substitutional phosphorus impurity on a host site 2.3 Å below the stepped (321) face of molybdenum | RPBE on rescaled rev-vdW-DF2 geometries (remark: the same calculation in rev-vdW-DF2 missed its lab check on pure metals) | formation energy of substitutional P at the Mo site relative to PH$_3$(g) − 3/2 H$_2$(g) and Mo(s) 0.33 eV | E$_{seg}$ (vs. equivalent site 4.0 Å deep, negative when this site is preferred) -0.08 eV
Si-terminated TaSi$_2$(10$\bar{1}$2) surface with one Si atom at 4.2 Å depth replaced by Cu | r²SCAN+rVV10 on rescaled rev-vdW-DF2 geometries (remark: the same calculation in rev-vdW-DF2 missed its lab check on pure metals) | ΔE$_{sub}$ (Cu from Cu(s), Si to Si(s)) 1.36 eV
Cl in place of one Ru atom 0.3 Å below the Ru(10-11) surface, Cl relaxes off the site | r²SCAN+rVV10 on rescaled rev-vdW-DF2 geometries (remark: the same calculation in rev-vdW-DF2 missed its lab check on pure metals) | substitution energy ΔE$_{sub}$ (Cl source: HCl gas minus 0.5 H$_2$, Ru sink: solid Ru) -0.57 eV | E$_{seg}$ (vs. equivalent site 4.4 Å deep, negative when this site is preferred) -5.16 eV
Cu_Co defect at a site 4.0 Å under the (0001) surface of ferromagnetically ordered Co | r²SCAN+rVV10 on rescaled rev-vdW-DF2 geometries (remark: the same calculation in rev-vdW-DF2 missed its lab check on pure metals) | formation energy of substitutional Cu on the Co site, referenced to solid Cu and ferromagnetic solid Co 0.49 eV
Cl in place of one Si atom in the top plane of the Si-terminated CoSi2(111) surface | RPBE on rescaled rev-vdW-DF2 geometries (remark: the same calculation in rev-vdW-DF2 missed its lab check on pure metals; the thin clean slab is slightly more stable with its upper planes slid) | substitution energy ΔE$_{sub}$ (Cl source: HCl gas minus 0.5 H$_2$, Si sink: solid Si) 0.64 eV | E$_{seg}$ (vs. equivalent site 6.1 Å deep, negative when this site is preferred) -2.98 eV
substitutional boron impurity on a host site 0.7 Å below the stepped (211) face of rhodium, B shifts off the site during geometry optimization | r²SCAN+rVV10 on rescaled rev-vdW-DF2 geometries (remark: the same calculation in rev-vdW-DF2 missed its lab check on pure metals; the slab may have a lower magnetic state; metastable, as a structure with a displaced host atom lies lower) | formation energy of substitutional B at the Rh site relative to BH$_3$(g) − 3/2 H$_2$(g) and Rh(s) -0.88 eV | E$_{seg}$ (vs. equivalent site 4.5 Å deep, negative when this site is preferred) -1.04 eV
Ag_Si defect 4.4 Å beneath the Co/Si-terminated (100) surface of CoSi | RPBE on rescaled rev-vdW-DF2 geometries (remark: the same calculation in rev-vdW-DF2 missed its lab check on pure metals; the clean slab may be magnetic) | ΔE$_{sub}$ (Ag from Ag(s), Si to Si(s)) 3.10 eV
Si in place of one Al atom 2.2 Å below the Al/Ir-terminated IrAl(110) surface | RPBE on rescaled rev-vdW-DF2 geometries (remark: the same calculation in rev-vdW-DF2 missed its lab check on pure metals) | ΔE$_{sub}$ (Si from Si(s), Al to Al(s)) 0.60 eV | E$_{seg}$ (vs. equivalent site 4.4 Å deep, negative when this site is preferred) -0.33 eV
single Br dopant replacing a host atom 2.5 Å under the Cu(110) surface | RPBE on rescaled rev-vdW-DF2 geometries (remark: the same calculation in rev-vdW-DF2 missed its lab check on pure metals) | substitution energy ΔE$_{sub}$ (Br source: HBr gas minus 0.5 H$_2$, Cu sink: solid Cu) 2.57 eV | E$_{seg}$ (vs. equivalent site 3.7 Å deep, negative when this site is preferred) -0.07 eV
nitrogen replacing one host atom in the outermost plane of the tungsten (100) surface, N shifts off the site during geometry optimization | r²SCAN+rVV10 on rescaled rev-vdW-DF2 geometries (remark: the same calculation in rev-vdW-DF2 missed its lab check on pure metals; metastable, as the impurity lies over 1 eV lower away from the site) | formation energy of substitutional N at the W site relative to NH$_3$(g) − 3/2 H$_2$(g) and W(s) -0.22 eV | E$_{seg}$ (vs. equivalent site 4.6 Å deep, negative when this site is preferred) -3.51 eV
Ge in place of one Al atom 2.8 Å below the Al-terminated RuAl(100) surface | rev-vdW-DF2 (remark: this method missed its lab check on pure metals) | ΔE$_{sub}$ (Ge from Ge(s), Al to Al(s)) 0.67 eV | E$_{seg}$ (vs. equivalent site 5.8 Å deep, negative when this site is preferred) 0.16 eV
Ti in place of one Si atom 0.5 Å below the Si-terminated tetragonal MoSi2(112) surface, Ti relaxes off the site | r²SCAN+rVV10 on rescaled rev-vdW-DF2 geometries (remark: the same calculation in rev-vdW-DF2 missed its lab check on pure metals) | ΔE$_{sub}$ (Ti from Ti(s), Si to Si(s)) 0.08 eV | E$_{seg}$ (vs. equivalent site 4.4 Å deep, negative when this site is preferred) -0.50 eV
Si-terminated C54-TiSi$_2$(111) with one Ti atom 1.8 Å below the surface replaced by Al, cell edges a₀ < b₀ < c₀ | r²SCAN+rVV10 on rescaled rev-vdW-DF2 geometries (remark: the same calculation in rev-vdW-DF2 missed its lab check on pure metals; the clean surface is partly reconstructed) | ΔE$_{sub}$ (Al from Al(s), Ti to Ti(s)) 2.71 eV | E$_{seg}$ (vs. equivalent site 4.7 Å deep, negative when this site is preferred) -0.41 eV
single Pt dopant replacing a host atom 4.6 Å under the Nb(110) surface | RPBE on rescaled rev-vdW-DF2 geometries (remark: the same calculation in rev-vdW-DF2 missed its lab check on pure metals) | ΔE$_{sub}$ (Pt from Pt(s), Nb to Nb(s)) -1.85 eV
S substituting for one Ni atom at a depth of 4.0 Å in Ni/Si-terminated NiSi(111), b < a < c setting | RPBE on rescaled rev-vdW-DF2 geometries (remark: the same calculation in rev-vdW-DF2 missed its lab check on pure metals) | substitution energy E$_{sub}$ with μ_S = E(H$_2$S) − E(H$_2$) in the gas phase and μ_Ni from FM bulk Ni 3.36 eV
Pt substituting for one Al atom in the first atomic layer of Al-terminated γ-TiAl(110), indexing convention: 4 atoms per unit cell | BEEF-vdW on rescaled rev-vdW-DF2 geometries (remark: the same calculation in rev-vdW-DF2 missed its lab check on pure metals) | ΔE$_{sub}$ (Pt from Pt(s), Al to Al(s)) -1.15 eV | E$_{seg}$ (vs. equivalent site 5.5 Å deep, negative when this site is preferred) -0.10 eV